Computed values

Crystal & Space group & System & Theory & Result \\
\hline
chalcopyrite CdSiAs$_2$ & I-42d & point defect Ge$_{As}$ & the study of a defect (r2SCAN+rVV10, against HSE06's band edges) & defect formation energy E$_f$ (E$_F$ at midgap, most favorable chemical potentials) 0.69 eV \\
cubic intermetallic MoBe$_2$ & Fd-3m & (110) surface & DFT (PBEsol) & E$_{surf}$ 3.44 J/m^2 \\
rhombohedral calcium lutetium oxide Ca$_2$Lu$_2$O$_5$ & R-3m & - & r2SCAN+rVV10 & V/N 13.3 Å³/atom \\
NiZn4 & Im-3m & - & r2SCAN meta-GGA & formation enthalpy -0.06 eV atom⁻¹ \\
tetragonal ordered Ga$_{0.5}$Al$_{0.5}$Sb & P-4m2 & - & r2SCAN+rVV10 & formation enthalpy -0.22 eV atom⁻¹ \\
cubic intermetallic ScHf$_3$Co$_2$ & Fd-3m & neutral point defect V$_{Sc}$, μ_Sc at the Sc-rich limit & r2SCAN meta-GGA & E$_{form}$ 1.79 eV \\
triclinic gadolinium yttrium gallium oxide GdY$_{17}$Ga$_6$O$_{36}$ & P1 & - & r2SCAN meta-GGA & density 5.55 g cm⁻³; signed distance to the hull of all other phases (positive above) 2 meV/atom; E$_{coh}$ 6.67 eV atom⁻¹ \\
tetragonal iridium oxide IrO & P4$_2$/mmc & - & r2SCAN meta-GGA & density 15.07 g cm⁻³; E$_{coh}$ 5.28 eV atom⁻¹; Fermi-level density of states 0.393 per eV per atom \\